Calculated properties

KCo2As2 (I4/mmm); r2SCAN+rVV10; density 5.44 g/cm³; energy above competing phases -41 meV/atom; cohesive energy 3.77 eV/atom; states at Fermi level 0.35 per eV per atom
CdSeO3 (Pnma); r²SCAN; calculated band gap 3.79 eV
lead(II) oxide (R3m, #160); HSE; magnetic moment 0.00 μB per atom
K2TeI2Cl4 (I4/m, #87); r2SCAN+rVV10; density 3.37 g/cm³; energy above competing phases 19 meV/atom; cohesive energy 2.67 eV/atom